Ca3Ag2Ge4 (C2/m, no. 12) by r2SCAN => product of resistivity and electron mean free path along the least favourable axis 53.3 ×10⁻¹⁶ Ω m²
Zr6NiIr5 (Immm), 193Ir Mössbauer spectrum by r2SCAN => mean isomer shift δ with respect to metallic iridium 1.56 mm/s